DFT results

diamond cubic Si (Fd-3m), interstitial Co atom (Co_i), spin-polarized, total moment 2 μB at charge state +1 and 1 μB at charge state 0 by DFT-HSE06 (remark: the spin is unsure; a lower electronic state was found; such energies were too low in their lab check) -> vertical optical transition energy for electron ionization at q = 0 0.20 eV, vertical emission energy for recombination of a valence band hole with the defect in charge state 0 0.94 eV
reaction Mo(N(CH3)2)(NH3)* → Mo(HN(CH3)2)(NH2)* on Mo/N-terminated β-Mo2N(001) by optB88-vdW//rev-vdW-DF2 (remark: the same calculation in rev-vdW-DF2 missed its lab check) -> intrinsic activation energy of the surface step, from the adsorbed reactant 1.51 eV
N_O + H near the a-Al2O3/bixbyite-In2O3(001) interface, 2.5 Å deep in bixbyite-phase In2O3, relative to interface 1 by TASK (remark: one site in one model; a metastable level in HSE06; the passivant doesn't stay bonded at the defect; the same calculation in HSE06 missed its lab check) -> (+4/+3) charge-transition level measured from the valence-band top of bixbyite In2O3 0.84 eV, (+3/+2) charge-transition level measured from the valence-band top of bixbyite In2O3 0.68 eV
the reaction SiC* → C* + Si* on Al-terminated Al3Ti(110) by r²SCAN+rVV10//rev-vdW-DF2 (remark: not checked against measurements) -> reaction energy at infinite separation of the adsorbed species 0.70 eV
gas-phase EI fragmentation pathway Rh(OH)3 + e⁻ → [Rh(OH)2]⁺ + OH + 2e⁻ by ωB97M-V//ωB97X-D3(BJ) (remark: not checked against measurements; a ground state's spin is unsure) -> thermochemical threshold Eth(0 K) 11.69 eV
wurtzite AlN with In on 33.3% of the cation sites, (0001) film at 0% biaxial strain, one quasi-random Al32In16N48 cell, single domain by DFT (LDA) (remark: not checked against measurements) -> piezoelectric coefficient e33 1.35 C/m², piezoelectric coefficient e31 -0.63 C/m², piezoelectric coefficient e15 -0.42 C/m², effective piezoelectric stress coefficient e31,f of a clamped film -1.07 C/m²
reaction IrH(PF3)4(g) + 23/2 H2(g) → Ir(s) + 4 PH3(g) + 12 HF(g) by rev-vdW-DF2 (remark: this method missed its lab check, putting depositions too far uphill) -> reaction energy without zero-point or thermal corrections 7.60 eV, ΔG_rxn (200 °C, each gas at 1 bar) 4.73 eV, ΔG_rxn (300 °C, each gas at 1 bar) 3.98 eV, ΔG_rxn (400 °C, each gas at 1 bar) 3.25 eV
N(CH3)2 adsorbed on Rh(111) by optB88-vdW//rev-vdW-DF2 (remark: the same calculation in rev-vdW-DF2 missed its lab check) -> E_form (ref. CH4(g), NH3(g), H2(g)) 1.10 eV
gas-phase reaction Ir(EtCp)(CO)2 + NH3 → Ir(NH2)(CO)2 + EtCpH by ωB97M(2)//PBE0-D3(BJ) (remark: not checked against measurements; the saddle lies below the separated products; the barrier from the reactants' complex may be much higher) -> single-step enthalpy barrier at 298 K from separated reactants 128.7 kJ mol⁻¹
a-HfO2 slab with 6.7 surface OH per nm², reaction O-H* + HfCl4 → O-HfCl3* + HCl at a full inhibitor layer of aniline (bound by aniline + OH* → C6H6N* + H2O; 4.2 per nm²), less one molecule per cell,, 1.19 nm² surface unit cell, gas-phase pressure of 10 Pa by transition-state theory on optB88-vdW//r²SCAN+rVV10 (remark: not checked against measurements; from a constrained structure, not a true saddle; one patch of a glass that a learned potential made; the top may be a constrained point on the way into the layer; with estimated vibrations) -> log10(net TOF / s⁻¹) at 150 °C, without competing reactions 3.5, log10(net TOF / s⁻¹) at 250 °C, without competing reactions 2.6, log10(net TOF / s⁻¹) at 350 °C, without competing reactions 2.0
gas-phase dissociative ionization e⁻ + AsMe2 → AsMe⁺ + CH3 + 2 e⁻ by ωB97M-V//ωB97X-D3(BJ) (remark: not checked against measurements) -> thermochemical threshold Eth(0 K) 11.02 eV
amorphous SiO2 with 4.1 OH per nm², reaction O-[C3H9Si]* + ZnEt2 → O-ZnEt* + [C3H9Si]Et (ZnEt2 = diethylzinc) at a full inhibitor layer of (dimethylamino)trimethylsilane (bound by SiMe3(NMe2) + H* → SiC3H9* + C2H7N; 2.8 per nm²), 1.45 nm² cell, gas at 10 Pa by transition-state theory on optB88-vdW//r²SCAN+rVV10 (remark: not checked against measurements; one patch of a glass that a learned potential made; the slab has a lower form; with estimated vibrations) -> log10(net TOF / s⁻¹) at 150 °C, without competing reactions -19.9, log10(net TOF / s⁻¹) at 250 °C, without competing reactions -16.5, log10(net TOF / s⁻¹) at 350 °C, without competing reactions -14.1
a-InGaZnO (In:Ga:Zn = 1:1:2), Zn atom (neighbours O at 1.93, 1.98, 2.09 and 2.25 Å; nearest metal Zn at 2.87 Å; 1.9 Å from the defect) at an O vacancy (charge +1; the missing O was bonded to 1 In and 2 Zn; nearest metals Zn at 1.9 Å, In at 2.0 Å, Zn at 2.4 Å, Zn at 2.8 Å and In at 3.4 Å) by DFT-r2SCAN (remark: not checked against measurements; a learned potential made the glass; the isotropic part lacks core polarization; this form is never the stable one in HSE06) -> Fermi contact term a_iso for ⁶⁷Zn 59.9 MHz, ⁶⁷Zn HFC tensor principal value of least magnitude 52.5 MHz, ⁶⁷Zn hyperfine coupling Ayy (intermediate-magnitude principal value) 57.4 MHz, ⁶⁷Zn HFC tensor principal value of greatest magnitude 69.9 MHz
amorphous In-Ga oxide (In:Ga = 1:5), Ga atom (neighbours O at 1.81, 1.85 and 1.88 Å; nearest metal Ga at 2.99 Å; 1.68 Å from the defect) with the most spin in its sphere at an O vacancy (charge +1; the missing O was bonded to 1 In and 2 Ga; nearest metals Ga at 1.6 Å, Ga at 1.7 Å, In at 2.6 Å, Ga at 3.3 Å and In at 3.7 Å) by HSE06 on r²SCAN geometries (remark: not checked against measurements; a learned potential made the glass; this method's Ga and In couplings were 30 to 70% too small in two measured radicals; the isotropic part lacks core polarization; this form is never the stable one in HSE06) -> ⁶⁹Ga isotropic hyperfine coupling constant 1859 MHz, principal ⁶⁹Ga hyperfine coupling constant of smallest magnitude 1787 MHz, ⁶⁹Ga hyperfine coupling Ayy (intermediate-magnitude principal value) 1788 MHz, ⁶⁹Ga hyperfine principal value (largest in magnitude) 2002 MHz
In3AlAs4 (P-43m), substitutional B on the As site (B_As), alloy with ordered site occupancies by DD-RSH-CAM (remark: a further charge may be stable) -> highest stable defect charge state 0.00 e, lowest thermodynamically stable charge state -2 e
the gas-phase protolysis WCl5 + (CH3)2NNH2 → W(CH3N(CH3)NH)Cl4 + HCl by ωB97M-V//ωB97X-D3(BJ) -> Eckart tunneling correction factor for the highest transition state at 100 °C 1, Eckart tunneling correction factor for the highest transition state at 200 °C 1, Eckart tunneling correction factor for the highest transition state at 300 °C 1, Eckart tunneling correction factor for the highest transition state at 400 °C 1
clean (0001) surface of cobalt, surface Co atom (bonded to 9 Co, and to Al of the adsorbate; level with the adsorbate-free surface's top heavy atom; one of 3 alike) beside reacted AlCl3 (split into AlCl (on Co) and 2 × Cl (on Co)), surface coverage 1.19 nm⁻² by r²SCAN ΔSCF on r²SCAN+rVV10 geometries (remark: its lab check passed, but had no case like this; other products may be lower; about the mean of a spin-split line) -> Co 2p3/2 chemical shift referenced to the substrate's own Co 2p3/2 line -0.03 eV, Co 2p3/2 CLS in the initial-state approximation, relative to the substrate peak -0.11 eV, relaxation contribution to the Co 2p3/2 chemical shift with respect to the substrate peak 0.08 eV
gas-phase reaction Te(NEtMe)2 + H2O → Te(NEtMe)(OH) + HNEtMe by r²SCAN-D4//PBE0-D3(BJ) (remark: not checked against measurements; the barrier from the reactants' complex may be much higher) -> single-step enthalpy barrier at 298 K from separated reactants 14.8 kJ mol⁻¹
polar orthorhombic (Pca21) Hf0.5Zr0.5O2 with Sr on 3.12% of the cation sites and compensating vacancies on 1.56% of the O sites, (001) film at -2% biaxial strain, one quasi-random Zr16Hf15SrO63 cell, single domain, axis 1 the long one and 3 along the polarization as counted from fluorite by r²SCAN+rVV10 (remark: not checked against measurements) -> C44 93 GPa, C55 96 GPa, C66 136 GPa
Ta (Im-3m), under (001)[100] shear, all other stress components relaxed by DFT-r2SCAN -> shortest Ta–Ta bond length at peak stress among bonds present in the unstrained crystal 2.7 Å, longest Ta–Ta bond length at peak stress (bonds as defined in the unstrained crystal) 3.51 Å
wurtzite GaN doped with 16.7% Dy on the cation sites, zero stress, single Ga40Dy8N48 SQS, homogeneous polarization switching via the nonpolar h-BN-like phase by DFT (LDA) (remark: not checked against measurements) -> activation barrier for ferroelectric switching 351.7 meV per formula unit, energy offset of the reversed-polarization state from the starting state, without dopant migration 3.1 meV per formula unit, Psp (half the switching charge along c) 123.4 μC cm⁻²
slab of hexagonal wurtzite AlN(0001) in contact on both sides with the (0001) surface of short-circuited hafnium electrodes, 8 cation planes thick, hcp Hf strained to fit the film, single domain by RPBE on r²SCAN+rVV10 geometries (remark: not checked against measurements; an interface reacted) -> out-of-plane electric field Ez inside the film (negative if antiparallel to P) 2.3 MV/cm
amorphous In-Ga-Zn oxide (In:Ga:Zn = 2:2:1), O atom (bonded to 1 In, 1 Ga and 1 Zn at 1.82 to 2.11 Å), defect-free, quenched sample 6 by DFT-r2SCAN (remark: such values missed their lab check; a learned potential made the glass) -> ¹⁷O NMR quadrupolar coupling parameter C_Q -3.15 MHz, ηQ 0.34
Li4Ba3Sn8 (C2/m), r2SCAN structure, axes b < c < a by HSE06 + Boltzmann transport with a constant relaxation time (remark: the same calculation in r2SCAN missed its lab check on Hall coefficients for a constant mean free path; a component's sign depends on the scattering that is assumed; so anisotropic that a polycrystal's value can lie far from the mean) -> orientation-averaged normal Hall coefficient at 295 K (low field, negative for n-type conduction) -18.1 ×10⁻¹⁰ m³/C